First-principles data

| formula | symmetry | system | method | remark | result |
|---|---|---|---|---|---|
| Ag in place of one Mo atom 0.7 Å below the stepped Mo(321) surface | - | - | rev-vdW-DF2 | this method missed its lab check on pure metals | reaction energy ΔE for host + Ag(s) → Ag-substituted host + Mo(s) 0.40 eV; energy of the impurity at this site relative to the same kind of site 4.0 Å deep (negative means more stable here) -1.42 eV |
| a-InGaZnO₄ cooled at a rate of 270 × 10¹² K/s | - | In atom (with a share of the trapped electrons; neighbours O at 2.13 and 2.27 Å; H at 2.34 Å; nearest metal Zn at 2.58 Å; 2.34 Å from the defect) at an O vacancy holding one H (charge -1; as H on metal; the missing O was bonded to 2 In and 2 Zn; nearest metals Zn at 1.7 Å, Zn at 1.9 Å, In at 2.7 Å, In at 2.7 Å and Ga at 3.2 Å) | LAK ΔSCF on r2SCAN geometries | not checked against measurements; a learned potential made the glass; metals trap two of the electrons, and in HSE06 such forms are almost never as stable as charge +1; includes a lasting rearrangement of the glass; without the cell's charged background, about 0.2 eV higher per unit of positive charge | In 3d chemical shift in binding energy, referenced to the average of all In sites in the defect-free film 0.32 eV |
| β-Si3N4(0001) with 6.0 NH2 and 6.0 NH per nm² | - | N atom (in AlCl2H5HfN3; bonded to H, Al and Hf; donating an H bond to N) of the adsorbed product of the step Hf-N-H* + AlCl3 → Hf-N-AlCl2* + HCl (earlier: HfCl4 binds at N-H and loses Cl as HCl, then NH3 replaces the grafted group's Cl with NH2, releasing HCl (three times)), coverage 0.67 per nm² | r2SCAN on r2SCAN+rVV10 geometries | the product may have lower forms | Bader charge on N in the ground state -1.76 e; Bader charge on N in the core-hole state, including the charge of the hole -1.45 e; core-hole-induced increase in the adsorbate's Bader electron count (overestimates CT) 0.22 |
| HfO₂:Sb (Pca2₁, 18.8% cation-site substitution, 4.69% of O sites vacant for charge balance) | - | mechanically free, single SQS configuration Hf₂₆Sb₆O₆₁, uniform polarization flip, spacer layers turn polar and polar layers turn into spacers | r2SCAN+rVV10 | - | mean anion–cation relative displacement 0.411 Å; effective charge per anion over the polarization reversal path -1.89 e |
| In₂O₃ in the amorphous phase | - | O atom (neighbours In at 2.16 Å (which has 5 O), In at 2.16 Å (5 O), In at 2.17 Å (5 O), In at 2.24 Å (7 O)), sample from quench run 1, no defects, structurally rearranged to lower energy, line broadening of 1 eV, absolute energy scale set by the measured peak of ZnO | r2SCAN with half a core hole | not checked against measurements; a learned potential made the glass | peak absorption cross section at the oxygen K edge (1st peak out of 2) 1.32 Mb; O K-edge absorption cross section at the 2nd of 2 peaks 0.86 Mb |
| Au | Fm3̄m, cubic | freestanding 0.62-nm-thick (100)-oriented thin film, thickness of 3 atomic planes | RPBE on rescaled r2SCAN geometries | this method missed its lab check on elements' work functions | work function 4.95 eV |
| Cu-for-Ni substitution in amorphous Ni₅₀Ta₅₀ | - | average over sites | DFT (r2SCAN) | this method missed its lab check; a learned potential made the glass; only 2 sites gave a value; sites were chosen for an easy hop of the host's atom | vacancy-hop activation energy relative to Ni self-diffusion (migration barrier difference minus binding energy) 0.04 eV |
| gas-phase reaction NbH3Cp2 → NbHCp2 + H2 | - | - | CCSD(T)//PBE0-D3(BJ) | not checked against measurements | molar reaction enthalpy at 298 K 99.0 kJ mol⁻¹ |
| gas-phase dissociative electron attachment e⁻ + InH(NEt2) → InH + NEt2⁻ | - | - | CCSD(T)//ωB97X-D3(BJ) | not checked against measurements | thermochemical threshold at 0 K 0.37 eV |
| cyclo[CH₂CH₂CH₂CH₂CH₂CH] ring on the Ru/Si termination of CsCl-type RuSi(110) | - | - | RPBE//rev-vdW-DF2 | the same calculation in rev-vdW-DF2 missed its lab check | ΔE_form (ref. CH₄(g) and H₂(g)) 6.09 eV |
| glassy AlOF | - | reaction Al(OCH3)2* + F* + Si(CH3)3(OCH3)(g) → Al(OCH3)3* + SiF(CH3)3(g) at a top Al atom (originally bonded to 4 F and 2 O), rebuilt surface geometry, in-plane cell area 1.39 nm² | r2SCAN+rVV10 | not checked against measurements; one site of one small amorphous model | reaction energy of the ligand's uptake -0.20 eV |
| Al1 Mo3 | Pm3̄n, cubic | antisite mixing between the sublattices, long-range order parameter S = 0.50, with 1 fully ordered and 0 fully disordered | DFT-PBEsol | - | density ρ 8.66 g/cc; relative volume difference from the pristine crystal with the same number of sites (uncertain by 0.5 percentage points or more) 2.1 % |
| gas-phase dissociative ionization e⁻ + ZrCpMe3 → ZrMe3 + Cp⁺ + 2 e⁻ | - | - | r2SCAN-D4//ωB97X-D3(BJ) | not checked against measurements | thermochemical threshold at 0 K 12.40 eV |
| gaseous MoO2(SiHCl2)Br | - | - | ωB97X-D3(BJ) | a species has a lower, rearranged form | magnitude of the dipole moment 0.73 D |
| amorphous In-Ga-Zn-O (In:Ga:Zn = 3:1:1) | - | O atom (bonded to 1 In, 1 Ga and 2 Zn at 1.86 to 2.13 Å), quenched, defect-free, sample ID 4 | HSE06 on r2SCAN geometries | such values missed their lab check; a learned potential made the glass | electric quadrupole coupling constant C_Q of the O-17 nucleus -1.79 MHz |
| the gas-phase ion-pair formation e⁻ + MnH(CO)2 → Mn(CO)2⁺ + H⁻ + e⁻ | - | - | r2SCAN-D4//ωB97X-D3(BJ) | not checked against measurements; a ground state's spin is unsure | thermochemical threshold at 0 K 8.48 eV |